Simulation summary

With DFT-PBEsol, we obtain for MgAl3 [Pm-3m] (on the lattice of MgGa3) (remark: doubtful) a mean Fermi speed of 12.68 10⁵ m/s. With WC, we obtain for Ti3In [Pm-3m, cubic] (remark: doubtful) a mean Fermi speed of 1.917 10⁵ m/s. Calculations on CGSe (CuGaSe2) [P3m1, trigonal] with DFT-PBEsol (remark: doubtful) yield a mean Fermi speed of 2.710 10⁵ m/s. Calculations on Sc2RuPd [P4/mmm, tetragonal] with WC (remark: doubtful) yield a mean Fermi speed of 4.939 10⁵ m/s. With WC, we obtain for AgSn [P4/nmm] (remark: doubtful) a mean Fermi speed of 9.492 10⁵ m/s. Calculations on MoAl [Fd-3m] with DFT-r2SCAN (remark: doubtful) yield a mean Fermi speed of 5.352 10⁵ m/s. Calculations on Ba2ZnAu [P3m1] with SG4 (remark: doubtful) yield a mean Fermi speed of 2.406 10⁵ m/s. Calculations on Sr2Ag [I4/mmm, tetragonal] with r2SCAN+D4 yield a mean Fermi speed of 4.298 10⁵ m/s. Calculations on TiCoPtAl [I-4m2, tetragonal] with DFT (LDA) yield a mean Fermi speed of 2.187 10⁵ m/s. With rSCAN, we obtain for Ta2WTi [Fm-3m, cubic] (lattice fixed to that of Ta2WRu) (remark: doubtful) a mean Fermi speed of 4.943 10⁵ m/s. Calculations on SrScAg2 [P4/mmm] with DFT-HSE06 yield a mean Fermi speed of 4.905 10⁵ m/s. With rev-vdW-DF2, we obtain for nickel trialuminide (NiAl3) [Pmmm, orthorhombic] (remark: doubtful) a mean Fermi speed of 7.280 10⁵ m/s. Calculations on chromous sulfide (CrS) [P6_3/mmc, hexagonal] with DFT-PBEsol (remark: not the ground state; doubtful) yield a mean Fermi speed of 3.068 10⁵ m/s. Calculations on AuInSn2 [P4mm, tetragonal] with r2SCAN-L (remark: doubtful) yield a mean Fermi speed of 8.236 10⁵ m/s. With MS-PBEl, we obtain for MoAg [P2_1/m, monoclinic] (remark: doubtful) a mean Fermi speed of 4.870 10⁵ m/s. Calculations on MoGeO2 [C2/m, monoclinic] with LDA+SOC yield a mean Fermi speed of 6.128 10⁵ m/s. Calculations on Zr3Te [Pm-3m, cubic] (lattice fixed to that of Ti3Te) with DFT (LDA) (remark: doubtful) yield a mean Fermi speed of 4.314 10⁵ m/s. Calculations on ScZrRh2 [P4/mmm, tetragonal] with DFT-r2SCAN (remark: doubtful) yield a mean Fermi speed of 3.823 10⁵ m/s. Calculations on B2 MnPd [Pm-3m] (+1.2% biaxial strain in the (001) plane) with rev-vdW-DF2 (remark: not the ground state; doubtful) yield a mean Fermi speed of 5.138 10⁵ m/s. With revTPSS, we obtain for B11 TiAg [P4/nmm] (remark: doubtful) a mean Fermi speed of 4.031 10⁵ m/s. With DFT-HSE06, we obtain for L13 Pt3Cu (remark: doubtful) a mean Fermi speed of 6.438 10⁵ m/s. With DFT-r2SCAN, we obtain for NbMo3 [P4/mmm, tetragonal] (remark: doubtful) a mean Fermi speed of 7.046 10⁵ m/s. Calculations on L12 TiPt3 [Pm-3m] with DFT (LDA) yield a mean Fermi speed of 2.446 10⁵ m/s. Calculations on CuAuIn2 [P4/mmm] (at 10 GPa) with DFT-PBEsol (remark: doubtful) yield a mean Fermi speed of 9.748 10⁵ m/s. With DFT-PBEsol, we obtain for Sr2Y [I4/mmm, tetragonal] (lattice fixed to that of Sr2Ca) a mean Fermi speed of 1.447 10⁵ m/s, a mean ρ0 × λ over crystal directions of 23.19 10⁻¹⁶ Ω m², a product of resistivity and electron mean free path in the ab plane of 18.91 10⁻¹⁶ Ω m² and a ρλ product along [001] of 42.36 10⁻¹⁶ Ω m². Calculations on W2RuNi [Pmm2] with DFT-r2SCAN yield a mean Fermi speed of 3.631 10⁵ m/s. With DFT-HSE06, we obtain for MoRu [P21/m] (remark: doubtful) a mean Fermi speed of 5.263 10⁵ m/s. Calculations on TiRhPtAu [Pmmm, orthorhombic] (lattice fixed to that of ZrRhPtAu) with MS-B86bl yield a mean Fermi speed of 2.876 10⁵ m/s. Calculations on HfAgGa2 [P4/mmm] with DFT-PBEsol (remark: doubtful) yield a mean Fermi speed of 7.056 10⁵ m/s. With DFT-r2SCAN, we obtain for LaInZnSn [Pmmm, orthorhombic] (remark: doubtful) a mean Fermi speed of 6.486 10⁵ m/s. With MS-B86bl, we obtain for TaGe [Cmcm, orthorhombic] (lattice fixed to that of HfGe) (remark: doubtful) a mean Fermi speed of 4.805 10⁵ m/s. Calculations on SrCaZnGa [F-43m] (on the lattice of SrCaMgGa) with DFT-r2SCAN (remark: doubtful) yield a mean Fermi speed of 6.476 10⁵ m/s.